DFT results

## amorphous oxide of Ga and Zn in the atomic ratio 1:5, O atom (bonded to 4 Zn; 3.10 Å from the defect) at an O vacancy holding one H (charge -1; as H on metal; the missing O was bonded to 2 Ga and 1 Zn; nearest metals Ga at 1.7 Å, Zn at 1.8 Å, Ga at 2.5 Å, Zn at 3.1 Å and Zn at 3.3 Å)
LAK on r²SCAN geometries results
remark: such values missed their lab check; a learned potential made the glass; metals trap two of the electrons, and in HSE06 such forms are almost never as stable as charge +1
¹⁷O QCC (C_Q): -2.87 MHz

## rhombohedral ZnInGaO4 (R3m, #160), W on the Ga site, ordered model, q = +3, n_def = 1×10²⁰ cm⁻³, without phonon-carrier scattering
HSE06 (partly with r²SCAN force constants) + T-matrix and Boltzmann transport results
remark: the same calculation in r2SCAN missed its lab check on dopants that give free carriers; the defect's scattering is probably a little low; the real, disordered material conducts heat much less well
κ_lat perpendicular to c at 300 K: 19.0 W/m-K
lattice thermal conductivity along the c axis at 300 K: 15.5 W/m-K